Calculated properties

With r2SCAN meta-GGA, we obtain for an O atom (bonded to 2 Ga and 1 Zn; 3.80 Å from the defect) at an O vacancy (charge +2; the missing O was bonded to 2 In, 1 Ga and 1 Zn; nearest metals Ga at 2.1 Å, In at 2.2 Å, In at 2.7 Å, Zn at 2.9 Å and Ga at 3.1 Å) in low-density a-InGaZnO4 (ρ = 4.75 g/cm³) (remark: not checked against measurements; a learned potential made the glass; includes a lasting rearrangement of the glass; without the cell's charged background, about 0.2 eV higher per unit of positive charge; with the core hole its sign may differ) an O 1s XPS binding energy shift (initial-state approximation) referenced to the mean of all O sites in the defect-free film of 0.30 eV and an initial-state contribution to the O 1s binding energy shift, referenced to the same atom with no defect present of 0.18 eV.